Calculated properties

Au2Ba (space group P6/mmm); r2SCAN; bandwidth of hyperbolic dispersion: 0.00 eV; metric chroma (C*): 14; b* component in CIE L*a*b* color space: 13; minimum principal-axis plasma energy ħω_p,min: 3.20 eV; −ε′/ε″ (633 nm): 0.00; spectral reflectance at 633 nm: 47 %
Ga4LuNi (space group Cmcm); r2SCAN; bandwidth of hyperbolic dispersion: 0.00 eV; metric chroma (C*): 1; perceptual lightness L*: 83; CIELAB red–green component: 0.00; b* component in CIE L*a*b* color space: 1; minimum principal-axis plasma energy ħω_p,min: 3.68 eV
Ca2CuN2 (space group I4/mmm); r2SCAN; bandwidth of hyperbolic dispersion: 0.29 eV; metric chroma (C*): 11; perceptual lightness L*: 49; CIELAB red–green component: -5; b* component in CIE L*a*b* color space: -10; minimum principal-axis plasma energy ħω_p,min: 1.90 eV
IrRh4Sc (space group C2/m); r2SCAN; bandwidth of hyperbolic dispersion: 0.00 eV; metric chroma (C*): 9; perceptual lightness L*: 89; CIELAB red–green component: -2; b* component in CIE L*a*b* color space: 9; minimum principal-axis plasma energy ħω_p,min: 4.78 eV
B3MoNb (space group Cmcm); r2SCAN; bandwidth of hyperbolic dispersion: 0.00 eV; metric chroma (C*): 10; perceptual lightness L*: 83; CIELAB red–green component: 2; b* component in CIE L*a*b* color space: 10; solar absorptance of a flat surface: 33 %
CHf3N2 (space group P-3m1); r2SCAN; bandwidth of hyperbolic dispersion: 0.00 eV; metric chroma (C*): 58; perceptual lightness L*: 85; CIELAB red–green component: 2; b* component in CIE L*a*b* color space: 58; minimum principal-axis plasma energy ħω_p,min: 7.13 eV
AlAu2Zr (space group Fm-3m); r2SCAN; bandwidth of hyperbolic dispersion: 0.00 eV; metric chroma (C*): 4; perceptual lightness L*: 79; CIELAB red–green component: 1; b* component in CIE L*a*b* color space: 4; minimum principal-axis plasma energy ħω_p,min: 5.49 eV
Ba6Ge (space group P-31m); r2SCAN; bandwidth of hyperbolic dispersion: 0.00 eV; metric chroma (C*): 4; perceptual lightness L*: 74; CIELAB red–green component: -1; b* component in CIE L*a*b* color space: 4; minimum principal-axis plasma energy ħω_p,min: 1.12 eV
AuCu3-type In3Y; r2SCAN; bandwidth of hyperbolic dispersion: 0.00 eV; perceptual lightness L*: 88; minimum principal-axis plasma energy ħω_p,min: 6.44 eV
Al2CaPd2 (space group I4/mmm); r2SCAN; bandwidth of hyperbolic dispersion: 0.00 eV; metric chroma (C*): 14; perceptual lightness L*: 93; CIELAB red–green component: -4; b* component in CIE L*a*b* color space: 14; minimum principal-axis plasma energy ħω_p,min: 4.01 eV
MoSTi (space group P4/nmm); r²SCAN+D4; bandwidth of hyperbolic dispersion: 0.15 eV; metric chroma (C*): 2; perceptual lightness L*: 76; CIELAB red–green component: -2; b* component in CIE L*a*b* color space: 1; minimum principal-axis plasma energy ħω_p,min: 1.31 eV
HfRe2 (space group P63/mmc); r2SCAN; bandwidth of hyperbolic dispersion: 0.00 eV; metric chroma (C*): 7; perceptual lightness L*: 83; CIELAB red–green component: 0.00; b* component in CIE L*a*b* color space: 7; solar absorptance of a flat surface: 38 %
bismuth monoxide (space group R-3m); r²SCAN+rVV10; bandwidth of hyperbolic dispersion: 1.32 eV; metric chroma (C*): 13; perceptual lightness L*: 69; CIELAB red–green component: -6; b* component in CIE L*a*b* color space: 11; minimum principal-axis plasma energy ħω_p,min: 0.71 eV
Al2Cu4Pt (space group C2/m); r2SCAN; bandwidth of hyperbolic dispersion: 0.00 eV; metric chroma (C*): 18; perceptual lightness L*: 81; CIELAB red–green component: 10; b* component in CIE L*a*b* color space: 15; minimum principal-axis plasma energy ħω_p,min: 5.63 eV
BaHgSn (space group P63/mmc); r²SCAN+rVV10; bandwidth of hyperbolic dispersion: 0.00 eV; metric chroma (C*): 11; perceptual lightness L*: 74; CIELAB red–green component: 5; b* component in CIE L*a*b* color space: 10; solar absorptance of a flat surface: 49 %
Mg3Pd (space group Fm-3m); r2SCAN; bandwidth of hyperbolic dispersion: 0.00 eV; metric chroma (C*): 14; perceptual lightness L*: 80; CIELAB red–green component: -10; b* component in CIE L*a*b* color space: -9; minimum principal-axis plasma energy ħω_p,min: 7.53 eV
Pd5HgSe (space group P4/mmm); r2SCAN; bandwidth of hyperbolic dispersion: 0.00 eV; metric chroma (C*): 3; perceptual lightness L*: 82; CIELAB red–green component: 0.00; b* component in CIE L*a*b* color space: 3; minimum principal-axis plasma energy ħω_p,min: 2.87 eV
CuSiTh (space group P6_3/mmc); r²SCAN+rVV10; bandwidth of hyperbolic dispersion: 0.00 eV; metric chroma (C*): 4; perceptual lightness L*: 75; CIELAB red–green component: 4; b* component in CIE L*a*b* color space: 1; minimum principal-axis plasma energy ħω_p,min: 3.25 eV
LuPd2Si2 (space group I4/mmm); r2SCAN; bandwidth of hyperbolic dispersion: 0.00 eV; metric chroma (C*): 11; perceptual lightness L*: 78; CIELAB red–green component: 3; b* component in CIE L*a*b* color space: 10; minimum principal-axis plasma energy ħω_p,min: 4.78 eV
BRh2 (space group Pnma); r2SCAN; bandwidth of hyperbolic dispersion: 0.00 eV; metric chroma (C*): 4; perceptual lightness L*: 83; CIELAB red–green component: 0.00; b* component in CIE L*a*b* color space: 4; minimum principal-axis plasma energy ħω_p,min: 2.96 eV
InLiMg2 (space group Fm-3m); r2SCAN; bandwidth of hyperbolic dispersion: 0.00 eV; perceptual lightness L*: 91; minimum principal-axis plasma energy ħω_p,min: 4.34 eV
Au3RhSn4 (space group P2/m); r²SCAN+rVV10; bandwidth of hyperbolic dispersion: 0.00 eV; metric chroma (C*): 5; perceptual lightness L*: 86; CIELAB red–green component: -1; b* component in CIE L*a*b* color space: 5; minimum principal-axis plasma energy ħω_p,min: 5.20 eV
SbZr3 (space group Pm-3n); r²SCAN+rVV10; bandwidth of hyperbolic dispersion: 0.00 eV; metric chroma (C*): 12; perceptual lightness L*: 81; CIELAB red–green component: -3; b* component in CIE L*a*b* color space: 12; minimum principal-axis plasma energy ħω_p,min: 4.16 eV
AsS3Sc4 (space group I4/mmm); r2SCAN; bandwidth of hyperbolic dispersion: 0.00 eV; metric chroma (C*): 29; perceptual lightness L*: 47; CIELAB red–green component: 29; b* component in CIE L*a*b* color space: -5; minimum principal-axis plasma energy ħω_p,min: 5.08 eV